{"formula": "bare W(110) surface", "case": "surface W atom (bonded to 10 W, and to 2 C and Hf of the adsorbate; 0.1 Å above the adsorbate-free surface's top heavy atom) beside reacted HfCp2Me2 (split into C10H10Hf (on W) and 2 × CH3 (on W)), coverage 0.88 per nm²", "xc": "r²SCAN ΔSCF on r²SCAN+rVV10 geometries", "remark": "its lab check passed, but had no case like this; other products may be lower", "binding energy Eb of the tungsten 4f7/2 level with respect to the Fermi energy after calibration to one experimental line [eV]": 31.30, "tungsten 4f7/2 core-electron binding energy shift (ΔCEBE) from the same level in the substrate [eV]": -0.09, "initial-state contribution to the W 4f7/2 core-level shift relative to the substrate peak [eV]": 0.01, "W 4f7/2 final-state shift vs. the substrate line [eV]": -0.10}
{"formula": "amorphous HfO2 MIM capacitor with W(110) electrodes", "case": "W atom (bonded to 10 W at 2.61 to 3.24 Å and 2 Hf at 3.18 to 3.32 Å; in the electrode's outer plane) in a stack", "xc": "LAK ΔSCF on r²SCAN geometries", "remark": "atoms' shifts narrowly missed their lab check; one small model of the interface; the stack has a lower, rebuilt form", "binding energy of the tungsten 4f7/2 core level from the Fermi energy, calibrated using one experimental line [eV]": 30.65, "EB(W 4f) − mean EB(W 4f, electrode interior) [eV]": -0.51}